DFT results

## (0001)-oriented wurtzite-phase ZnO, surface-hydroxylated to 5.6 bridging OH groups/nm², surface Zn atom (bonded to 4 O; 1.3 Å below the adsorbate-free surface's top heavy atom) beside the adsorbed product of the step OH* + HCOOH → O2CH* + H2O, coverage 0.92 per nm²
r2SCAN ΔSCF on r2SCAN+rVV10 geometries results
remark: the slab has an unscreened polarization field; the slab's own field lowers the top's lines by roughly 0.2 eV against the substrate's; its calibration, in a metal, may not carry over; the product may have lower forms
binding energy E$_b$ of the zinc 2p3/2 level with respect to the vacuum level of the surface without adsorbates (calibrated to one measured line): 1024.76 eV